Calculated properties

| Formula | Symmetry | Method | Result |
|---|---|---|---|
| La2Ag2In | Cmmm | r²SCAN | width of the photon-energy range with hyperbolic dispersion 0.00 eV; average interband ε₂ between 800 and 2500 nm 39 |
| SrIrCu3 | Cmcm | r²SCAN | electronic density of states N(EF) with SO coupling 0.43 per eV per atom |
| Au2RuLa6 | No. 14 | r²SCAN | mean Bader atomic volume of lanthanum 30.7 Å^3; mean Bader atomic volume of ruthenium 29.2 Å^3; mean Bader atomic volume of gold 38.6 Å^3 |
| IrCoFe14 | No. 65 | r²SCAN | volume per atom 11.9 A^3/atom |
| RbTlPb2F6 | Amm2 | HSE | computed band gap 4.20 eV |
| Ce2CoRu | Pmmn | r²SCAN | partial DOS of Ce 5d states at EF per eV and Ce atom 0.63; partial DOS of Ce 4f states at EF per eV and Ce atom 0.76; partial DOS of Co 3d states at EF per eV and Co atom 0.29; partial DOS of Ru 4d states at EF per eV and Ru atom 0.18 |
| NbTiMg | No. 67 | r²SCAN | partial DOS of Ti 3d states at EF per eV and Ti atom 1.15; partial DOS of Nb 4d states at EF per eV and Nb atom 0.95 |
| Al3NiCo2Zr3 | No. 189 | r²SCAN | free-carrier plasma energy without interband screening 2.71 eV; unscreened plasma energy (minimum over polarisation directions) 1.90 eV; lowest plasmon frequency 16.70 eV; solar-weighted absorptance of an optically thick sample 43 %; daylight transmittance of a 10 nm film 16 %; width of the photon-energy range with hyperbolic dispersion 0.00 eV |
| Ni2MgSc | No. 225 | r²SCAN | partial DOS of Sc 3d states at EF per eV and Sc atom 0.80; partial DOS of Ni 3d states at EF per eV and Ni atom 0.53 |
| TiAgRbF6 | No. 149 | r²SCAN | me* 42.00 m₀ |
| Rh2NiLa2Si3 | No. 38 | r²SCAN | Vzz(Ni) 8.21 ×10²¹ V/m²; Ni-site field-gradient asymmetry parameter 0.26; modulus of the nickel nuclear quadrupole coupling e²Qq/h 32.2 MHz; highest ν_NQR(Ni) 16.3 MHz |
| Ga2Rh3Ti | No. 65 | r²SCAN | ρ × λ (worst axis) 36.9 ×10⁻¹⁶ Ω m² |
| InZn2Sr4 | No. 166 | r²SCAN | free-carrier plasma energy without interband screening 2.87 eV; unscreened plasma energy (minimum over polarisation directions) 2.72 eV; lowest plasmon frequency 9.45 eV; plasmonic figure of merit −ε′/ε″ at 633 nm 0.76; solar-weighted absorptance of an optically thick sample 35 %; daylight transmittance of a 10 nm film 43 % |
| NbAcRa2O6 | No. 12 | r²SCAN | mean Bader atomic volume of radium 27.2 Å^3; mean Bader atomic volume of actinium 20.6 Å^3; mean Bader atomic volume of niobium 8.9 Å^3; mean Bader atomic volume of oxygen 14.9 Å^3 |
| NiCrO(PO4) | C2/c | r²SCAN+U | effective DOS Nv (T = 300 K) 7.4e+19 cm^-3; separation of the two highest valence bands in the VBM spin channel 0.39 eV; magnitude of the VBM offset between spin channels 0.19 eV |
| Zn2Pd5 | No. 15 | r²SCAN | plasma energy 3.88 eV; Fermi velocity vF (rms) 4.65 ×10⁵ m/s; figure of merit ρ0λ 16.6 ×10⁻¹⁶ Ω m²; minimum plasma frequency 3.50 eV; maximum plasma frequency 4.19 eV; ρλ product along the best axis 14.8 ×10⁻¹⁶ Ω m² |